DFT results

Formula; Space group; Case; Theory; Remark; Result
amorphous InGaZnO4 of low density (5.53 g/cm³); -; "O atom (bonded to 1 Ga and 2 Zn; 3.72 Å from the defect) at an O vacancy with one H 3.2 Å away (charge -1; as H on metal; the missing O was bonded to 3 In and 1 Ga; the metals nearest to the vacant site are Zn at 1.4 Å, In at 1.8 Å, In at 2.3 Å, Ga at 3.0 Å and Ga at 3.5 Å)"; HSE06 on r²SCAN geometries; "such values missed their lab check; a learned potential made the glass; metals trap two of the electrons, and in HSE06 such forms are almost never as stable as charge +1; includes a lasting rearrangement of the glass"; ¹⁷O C_Q 5.48 MHz
rhombohedral perovskite lanthanum aluminate; -; N_O, net spin moment: 1 μB for charge 0, 0 μB for charge -1; HSE06 + one-dimensional multiphonon theory; "from an extrapolated curve; other routes probably dominate; such values missed their lab check badly, and real capture can be far faster"; "hole capture cross section by direct multiphonon emission at 300 K for the defect in charge state -1 1.9e-17 cm²; hole capture cross section by direct multiphonon emission at 150 K for the defect in charge state -1 1.2e-17 cm²; hole capture cross section by direct multiphonon emission at 450 K for the defect in charge state -1 3.8e-17 cm²; nonradiative hole capture coefficient at 300 K, direct multiphonon emission, for a centre initially in charge state -1 1.4e-10 cm³/s; activation energy of the hole capture cross section near 300 K for charge state -1 0.04 eV"
CoSi2 (cobalt disilicide); Fm-3m, cubic; K_Si; PBEsol on r²SCAN geometries; not checked against measurements; dissolution energy of K with elemental bulk K and Si as reference states 6.04 eV
AuAl2 (purple plague); Fm-3m, cubic; freestanding 0.64 nm (110) film, 3-layer slab; RPBE on rescaled r²SCAN geometries; -; Fermi-level DOS per atom 0.438 states/(eV atom)
monoclinic HfO2; P21/c; Ba on Hf's site next to Ta on Hf's site, charge 0, spin 1/2, about C1 symmetry, nucleus: O with 1 O at 2.04 Å and 4 Hf at 2.13 to 2.77 Å, with the most spin; HSE06; this charge is never the stable one; "isotropic hyperfine parameter a for ¹⁷O -83.7 MHz; anisotropic ¹⁷O hyperfine coupling constant b (A∥ = a + 2b) -87.0 MHz; ¹⁷O C_Q -7.44 MHz; η 0.11; Voronoi spin population of the atom 0.528 electrons; spin-up minus spin-down s occupation in the atom's PAW sphere 0.014 electrons"
one N atom on a suspended h-BN monolayer with a B-centred tetravacancy (the B and its three nearest neighbours removed); -; at the TS for diffusion through the layer; HSE06-D3(BJ) on r²SCAN+rVV10 geometries; "bonds of the sheet break open; changing places with one of the sheet's atoms may be far easier"; "total spin magnetic moment 1 μ_B; computed E_g at Γ (68-atom periodic sheet) 2.69 eV"
AlN (aluminum nitride); P63mc, hexagonal; ordered alloy with B substituting for 1 of 8 Al atoms, wurtzite phase, neutral Al7BN8 cell with P3m1 symmetry, under uniaxial tensile stress in the [0001] direction; RPBE; "not checked against measurements; the structure may change to another form before the highest stress; earlier instabilities weren't tested; the guest probably rearranges at a first, lower peak"; ideal tensile strength (a later, higher peak of the true stress) 28.4 GPa
the reaction HCOOH* → CHOH* + O* on Ru(10-15) precovered with 1.8 (EtCp) per nm²; -; 1.69 nm² cell; RPBE//rev-vdW-DF2; -; reverse activation energy relative to the separately adsorbed products 1.70 eV
adsorbate-free Pd(111); -; "surface Pd atom (bonded to 9 Pd, and to Mo of the adsorbate; level with the adsorbate-free surface's top heavy atom; one of 2 alike) beside the adsorbed product of the step MoCl5 → MoCl4* + Cl*, surface coverage 0.95 nm⁻²"; r²SCAN ΔSCF on r²SCAN+rVV10 geometries; "its lab check passed, but had no case like this; may be in another magnetic state; the product may have lower forms"; "binding energy of the Pd 3d5/2 photoemission line (zero at the Fermi level, calibrated using one measured line) 334.80 eV; ΔBE(Pd 3d5/2) vs. the substrate peak -0.28 eV; Pd 3d5/2 initial-state shift vs. the substrate line -0.47 eV; core-hole screening contribution to the Pd 3d5/2 BE shift relative to the substrate signal 0.19 eV"
ordered Hf0.5Zr0.5O2; Pc, monoclinic; La_Hf–Y_Zr complex, polar orthorhombic phase, Hf and Zr in alternate (001) planes, charge -1, spin 1/2, about C1 symmetry, nucleus: Zr with 7 O at 2.04 to 2.22 Å, 3.19 Å from the atom with the most spin; HSE06; "this charge is never the stable one; the defect's images may have set the spin's place"; "quadrupole interaction constant eQV_zz/h for zirconium-91 19.0 MHz; η 0.55; Voronoi spin population of the atom -0.006 electrons; spin-up minus spin-down s occupation in the atom's PAW sphere -0.001 electrons; d contribution to the site's PAW-sphere spin magnetisation -0.005 electrons"
gas-phase reaction Ru(C2H5)Cp(CO)2 + Si(NH2)(OSiH3)3 → Ru(NHSi(OSiH3)3)Cp(CO)2 + C2H6; -; "second reactant: a molecular model of an amino group on oxide; surface modeled: silicon oxynitride"; transition-state theory with Eckart tunneling on ωB97M-V//ωB97X-D3(BJ); not checked against measurements; "log₁₀ reaction probability per collision (100 °C, high-pressure limit) -35.5; log₁₀ reaction probability per collision (200 °C, high-pressure limit) -29.7; log₁₀ reaction probability per collision (300 °C, high-pressure limit) -25.9; log₁₀ reaction probability per collision (400 °C, high-pressure limit) -23.2"
F⁻-induced Ge-Ge bond breaking in GeH2(GeH3)-GeH3 (a germanium cluster model) in water; -; no added explicit waters, c(etchant) = 1 mol dm⁻³, adduct-free direct pathway; ωB97M-V/SMD//B3LYP-D4; "this method missed its lab check; with so few waters the separated reactants lie too high, so the etchant seems too reactive"; "Gibbs energy change ΔG for forming the prereaction complex from the separated reactants at 25 °C 16.5 kJ mol⁻¹; ΔG(separated reactants → product complex) at 25 °C 55.1 kJ mol⁻¹"
the second transition state in the aqueous cleavage of the Ti-O bond of Ti(OH)3-OTi(OH)3 (a cluster model of TiO2) by HF; -; "6 further explicit waters, etchant at 1 mol/L, a path on which the metal first binds the new group; at this point: Ti-O breaks"; B3LYP-D4/C-PCM; -; "Ti–O_LG distance (LG: leaving group) 2.984 Å; imaginary frequency (absolute value) 44 1/cm"
reaction Al(Me-amd)Cl* → AlCl* + Me-amd* on Al-terminated Ni2Al3(10-11); -; Me-amd: N,N'-dimethylacetamidinate; harmonic transition-state theory on optB88-vdW//rev-vdW-DF2; the same calculation in rev-vdW-DF2 missed its lab check on barriers; "log10(k_1/s⁻¹), forward step, T = 200 °C 4.9; log10(k_1/s⁻¹), forward step, T = 300 °C 6.5; log10(k_1/s⁻¹), forward step, T = 400 °C 7.6; common logarithm of the rate constant of the back reaction in s⁻¹ per site, at 300 °C and unit coverages 6.2"
short-circuited capacitor of tetragonal P4mm PbZr0.5Ti0.5O3(001) with TiC(001) electrodes; -; 16 cation planes thick, ending in (Zr,Ti)O2 below and PbO above, ordered alloy, rock-salt TiC strained to fit the film, abrupt single-domain model; LDA on r²SCAN+rVV10 geometries; "not checked against measurements; the electrode is strained by up to 7.7%"; energy difference between polarization states (up minus down) 0.48 J/m^2
the reaction CF* → C* + F* on Ir(100); -; -; RPBE//rev-vdW-DF2; -; barrier height from the adsorbed reactant to the transition state 1.34 eV